Computed values

crystal, symmetry, case, method, remark, pair interaction energy (negative = attractive) [eV]
Pd8ON15, No. 148, small pair separation, PET-MAD-S 1.6 (machine-learned potential), -, 0.002
Cd3Hg2ZnSbSe5, No. 1, intermediate pair, MACE-MPA-0 (machine-learned potential), -, 0.076
Nb7B6S, No. 2, long dopant–dopant distance, mBEEF, doubtful: it includes the strain energy of another functional's geometry, 0.150
Mn4LiCo7Si4, No. 71, small pair separation, HSE06, doubtful: it includes the strain energy of another functional's geometry, -0.225
AlSn5Ge8Te14, No. 8, intermediate pair, HSE06, doubtful: it includes the strain energy of another functional's geometry, -0.174
Mg4Al7Ge, No. 5, small pair separation, PBEsol, doubtful, 0.039
Zr3PTe14, No. 1, long dopant–dopant distance, PET-OMAD-S+D3(BJ) (machine-learned potential), "doubtful: the cells may differ in a second way, such as a distortion that only some of them made, so their differences needn't come from the stated change", -0.060
YSc6Se7S, No. 115, intermediate pair, PET-OMat-S (machine-learned potential), -, 0.131
Ag10Au2AlSn3, P4mm, middle pair, WC, doubtful: it includes the strain energy of another functional's geometry, 0.110
Ge9S9AsSe8, -, "sheet, middle pair", r2SCAN, "doubtful: the cells may differ in a second way, such as a distortion that only some of them made, so their differences needn't come from the stated change", -0.775
Rh8Al7Sb, No. 65, intermediate pair, HSE06, doubtful: it includes the strain energy of another functional's geometry, -0.909
Mg3Zn18S9P2Te10, Cm, close pair, LDA, doubtful: it includes the strain energy of another functional's geometry, 0.125
Zr9Mo3PdRh5, No. 149, long dopant–dopant distance, PET-OMat-S (machine-learned potential), -, 0.054
SnPd7Te8, No. 10, intermediate pair, r2SCAN, doubtful, -0.218
In6Ga12As3Bi2Sb13, P3, far pair, PBEsol, doubtful: the reference from which the result counts may be unsound, -0.025
Mg2Nb16C9, C2/m, close pair, r2SCAN, doubtful, -0.470
Mg4B15Ge, No. 8, intermediate pair, TM, doubtful: it includes the strain energy of another functional's geometry, -0.812
Ta6GeSe11, P31m, middle pair, SG4, doubtful: it includes the strain energy of another functional's geometry, -0.431
Mg7CdRh4, No. 74, long dopant–dopant distance, LDA, doubtful: it includes the strain energy of another functional's geometry, 0.016
Ni5SbGe2S8, I-4m2, far pair, r2SCAN, doubtful, -0.157
Sr4Pt2Cu6PbAs7, No. 8, intermediate pair, HSE12s, doubtful: it includes the strain energy of another functional's geometry, 0.094
Zr5TaAsN5, No. 1, intermediate pair, PBEsol, doubtful: the reference from which the result counts may be unsound, -1.117
Mg9CdAu6, No. 162, long dopant–dopant distance, PET-OMAD-S (machine-learned potential), -, -0.002
Sr9LaPd4In2, No. 1, small pair separation, r2SCAN+SOC, doubtful: it includes the strain energy of another functional's geometry, 0.078